Crystal	Symmetry	Case	Theory	Remark	Result
noncrystalline SiO2 surface with 4.1 OH per 100 Å²	-	etch step (*O)2SiF2 + PF5(g) → (*O)SiF3 + *OPF4 (PF5 breaking the Si-O back bond; once the site has reacted with 1 HF), Si site with initial bond lengths Si-F 1.57, 1.58 Å and Si-O 1.59, 1.61 Å, breaking the 1.59 Å bond, 1.45 nm² cell	r²SCAN+rVV10	this method missed its lab check on barriers; one patch of a glass that a learned potential made; one site of one small amorphous model; the surface is metastable, as it has a lower form	activation energy E_a with respect to the adsorbed reactant state 1.26 eV; energy of the transition state with respect to the infinitely separated reactants 0.70 eV; E_a (reverse) 1.33 eV; overall activation barrier ΔE‡ (largest uphill difference between any state and a subsequent one) 1.26 eV
[NbO(NH2OH)(OH)3(H2O)] species in an aqueous medium	-	distorted octahedral, singlet, ligand bound by 1 O on N, protonated at amine N; ligand, in any protonation state: hydroxylamine	B3LYP-D4/C-PCM with no outer waters	-	O–H bond length for the most positively charged H 0.971 Å; zero-point energy 287.8 kJ/mol; coordination number of niobium 6
SiH3F/CoSi2(111) (Si-terminated)	-	-	rev-vdW-DF2	-	change in zero-point vibrational energy (ZPVE) upon adsorption 0.02 eV; net adsorbate charge (Bader partitioning of the electron density) -0.04 e; work function shift on adsorption at 1 adsorbate per 1.12 nm² 0.41 eV; highest harmonic wavenumber of the adsorbate 2167 cm⁻¹
scandium trialuminide	Pm-3m	point defect O_{i}, O2 partial pressure of 1 bar, provided no compound precipitates	r²SCAN	not checked against measurements; beyond the dilute limit, so only a formal value	common logarithm of the equilibrium O-to-host atom ratio in solid solution at 100 °C 36.7; common logarithm of the equilibrium O-to-host atom ratio in solid solution at 400 °C 18.3; common logarithm of the equilibrium O-to-host atom ratio in solid solution at 800 °C 9.9
wurtzite-type AlN with yttrium substituted on 8.33% of the cation sites	-	(0001) film, +3% biaxial strain, one Al44Y4N48 SQS, single-domain	LDA	the same calculation in r2SCAN+rVV10 missed its lab check	effective d33 of a film clamped by its substrate, along the film normal 10.67 pm/V
the aqueous cleavage of the Si-Si bond of SiH2(OH)-SiH(SiH3)2 (a cluster model of silicon) by OH⁻	-	3 further explicit waters, etchant at 1 mol/L, direct path with no adduct	DLPNO-CCSD(T)/CBS//B3LYP-D4 plus ωB97M-V/SMD solvation	this method missed its lab check	ΔG_RC relative to isolated reactants (T = 25 °C) -18.4 kJ/mol; Gibbs energy change ΔG at 25 °C on going from the separate reactants to the first transition state (in which Si–O forms, Si–Si breaks and H is transferred) 65.3 kJ/mol; Gibbs energy with respect to the infinitely separated reactants of the intermediate with the bond cleaved and a new group attached to the centre at 25 °C -27.7 kJ/mol; free energy of the hydrogen-transfer transition state TS2 with respect to the isolated reactants at 25 °C -13.8 kJ/mol; G(product complex) − G(separated reactants) at 25 °C -93.1 kJ/mol
β-Si3N4(0001) with 6.0 NH2/nm² and 6.0 NH/nm²	-	band of the scissor of NH2 bonded to Si (2 modes per cell) at the reacting site before the step N-H* + SiH3(NiPr2) → N-SiH3* + HNiPr2, cell area 1.5 nm²	GGA-PBEsol	such values missed their lab check in r2SCAN+rVV10	intensity-weighted band center in the harmonic approximation 1441 cm⁻¹
wurtzite-type AlN with scandium substituted on 20.8% of the cation sites	-	unstressed, disorder represented by a single Al38Sc10N48 quasirandom cell	r²SCAN	-	ε_11^S (static, ⊥ c) 8.87; ε_33^S (static) 11.37
SiMe3(NHSiMe3) adsorbed on 4H-SiC(0001), with one H on each top Si atom	-	molecularly adsorbed at 0.64 per nm²	rev-vdW-DF2//r²SCAN+rVV10	not checked against measurements	adsorption energy (negative if bound) -0.40 eV
tungsten	Im-3m	randomly located hydrogen interstitial defects (H_i), concentration of 12.0 per 100 host sites	GGA-PBEsol	-	density 19.2 g/cm3; volume change relative to the perfect crystal with the same number of lattice sites (uncertainty at least 0.5 percentage points) 2.2 %
clean (110) facet of Mo	-	reaction Ru(EtCp)(NC4H4) → C11H12NRu* + H* (by C-H scission; Ru(EtCp)(NC4H4) = (ethylcyclopentadienyl)(pyrrolyl)ruthenium), 1.12 nm² supercell	rev-vdW-DF2//r²SCAN+rVV10	not checked against measurements	reaction energy with the products still adsorbed and the surface annealed, referenced to the separated reactants -4.90 eV
diamond cubic Si	Fd-3m	B on Si's site next to Pt on Si's site, charge 0, spin 1/2, about C3v symmetry, nucleus: Si with 4 Si at 2.35 to 2.37 Å, 6.14 Å from the atom with the most spin, mean of 3 alike	HSE06	the isotropic part lacks core polarization	isotropic hyperfine interaction with the ²⁹Si nucleus -22.0 MHz; anisotropic part b of the silicon-29 hyperfine interaction (where A∥ = a + 2b) -4.64 MHz
stepped H-covered Si(001)-(2×1) with SB steps of the nonrebonded type	-	reaction H* + H* → H2(g) (recombinative desorption) at two neighbouring atoms of a step's edge (Ge-H and Ge-H), 4.73 nm² surface cell	RPBE//r²SCAN+rVV10	r2SCAN+rVV10 missed its lab check on barriers; a spin crossing wasn't calculated; a state with two lone dangling bonds may have a lower, spin-polarized form	ΔE‡ 1.65 eV; E_a,rev (from adsorbed products) 0.11 eV
IGZO	P2/m	Al_{Ga}–F_{i}, Ga and Zn ordered in rows, charge -1, atom: O with 1 Ga at 1.81 Å, 1 Al at 1.90 Å, 2 Zn at 2.18 Å and 1 F at 2.27 Å, 1.9 Å from the defect	r²SCAN ΔSCF	such values missed their lab check	ΔE_B(O 1s) relative to the same site in the perfect lattice -1.04 eV; ΔE_B(O 1s) relative to the perfect-crystal O site average -0.77 eV; initial-state component of the oxygen 1s XPS chemical shift, referenced to the same crystallographic site in the defect-free host -1.23 eV; final-state term of the O 1s CLS (referenced to the equivalent site in the defect-free bulk) 0.19 eV
amorphous ternary oxide containing indium and zinc in a mole ratio of 2 to 1	-	O atom (bonded to 3 In and 1 Zn; 2.95 Å from the defect) at an O vacancy holding one H (charge -1; as H on metal; the missing O was bonded to 3 In and 1 Zn; nearest metals In at 1.8 Å, In at 2.0 Å, Zn at 2.1 Å, In at 3.2 Å and In at 3.4 Å)	HSE06 on r²SCAN geometries	such values missed their lab check; a learned potential made the glass; it may ionize in a larger cell; metals trap two of the electrons, and in HSE06 such forms are almost never as stable as charge +1; includes a lasting rearrangement of the glass	¹⁷O quadrupolar coupling constant C_Q 2.48 MHz
wurtzite GaN	P63mc	As on N's site next to a vacancy of Ga, net spin 0 μB at charge -1 and 1 μB at charge -2	HISS	the same atoms are lower as another defect; one charge is never the lowest (negative U)	mass-weighted lattice relaxation ΔQ between the -1 and -2 charge states 3.90 amu^½ Å; max. atomic displacement, -1/-2 0.45 Å